First-principles data

Compound, Symmetry, Case, Functional, Remark, Result
L12 Zn3Nb, Pm-3m, r2SCAN structure, LAK, -, average Fermi velocity 6.55 ×10⁵ m/s
electron-attachment-induced cleavage of vapor-phase SnF3(OH) into neutral SnF2(OH) and the atomic fluorine anion, -, -, r2SCAN-D4//ωB97X-D3(BJ), not checked against measurements, thermodynamic threshold (T = 0 K) 1.24 eV
wurtzite zinc oxide, P63mc, "Be_{Zn}, neutral", r2SCAN meta-GGA, -, nearest-neighbor Be–O distance 1.70 angstrom; Be–O stretching force constant for the nearest O atom 2.5 eV/Å²; Be–O distance (2nd to 4th nearest O atoms) 1.71 angstrom; Be–O stretching force constant for the 2nd to 4th nearest O atoms 2.1 eV/Å²
amorphous HfO2 surface with an OH density of 6.7 nm⁻², -, "reaction O-H* + SnCl4 → O-SnCl3* + HCl, 1.19 nm² cell, gas at 10 Pa", transition-state theory on rev-vdW-DF2//r2SCAN+rVV10, this method missed its lab check on sticking probabilities; a lower path may exist; one patch of a glass that a learned potential made; the saddle may be that of another motion, Arrhenius activation energy of the surface reaction starting from the adsorbed state at 250 °C 1.28 eV; decadic logarithm of the rate coefficient in s⁻¹ for reaction out of the adsorbed state at 250 °C 1.4; common logarithm of the rate coefficient for the reverse process (per second) at 250 °C 12.5; log10 of the reactive uptake coefficient at 250 °C -0.9
gaseous Hf(SiH3)Cl3, -, -, ωB97X-D3(BJ), -, total dipole moment 0.53 D
clean Co(0001) surface, -, "surface Co atom (bonded to 9 Co, and to Ga of the adsorbate; level with the adsorbate-free surface's top heavy atom; one of 3 alike) beside reacted GaMe3 (split into CH3Ga (on Co) and 2 × CH3 (on Co)), coverage 1.19 per nm²", r2SCAN ΔSCF on r2SCAN+rVV10 geometries, "its lab check passed, but had no case like this; other products may be lower; about the mean of a spin-split line", Co 2p3/2 BE shift from the substrate signal -0.06 eV; initial-state Co 2p3/2 chemical shift referenced to the substrate signal -0.10 eV; Co 2p3/2 final-state shift vs. the substrate line 0.04 eV
Mo(110)/Cu(111) (bcc/fcc) contact with an interlayer of 7.8 F atoms per nm², -, "listed from the bottom up, matched at 11:14 surface cells, strained by up to 1.7%, each crystal's close-packed rows turned from the last one's by 4°", LAK + Landauer transport, the same calculation in r2SCAN missed its lab check on sharp joins of pure metals; an idealized interface, area-normalized resistance 2.05 fΩ m²; mean electron reflectivity seen from the lower Mo 69.2 %; mean electron reflectivity seen from the upper Cu 69.6 %; Landauer conductance per unit area 0.3388 ×10¹⁵ S/m²
SiF3I adsorbed on Co/Si-terminated CoSi(100), -, -, r2SCAN+rVV10//rev-vdW-DF2, the same calculation in rev-vdW-DF2 missed its lab check; the slab's lower magnetic state isn't used, "ΔE_ads (negative for stable adsorption) -0.84 eV; E_form using HF, SiH4, HI and H2 gases as references -5.58 eV"